Simulation summary

Mg2O(CN2) (space group P-3m1); r2SCAN+rVV10; heat of formation -1.5 eV per atom
FeV2O5 (space group P-1); r2SCAN+U; D_calc 4.05 g/cm3; signed distance to the hull of all other phases (positive above) 46 meV per atom